First-principles data

r2SCAN predicts that Ni7VS16 (space group R-3) has an average volume per atom of 16 Å³ per atom.
r²SCAN+rVV10 gives the (110) surface of Sr2MgWO6 (space group I4/m) (remark: from the mean of two faces 1.6 eV apart) an ionisation potential from a semi-local functional of 5.71 eV and an electron affinity χ from a semilocal functional of 2.26 eV.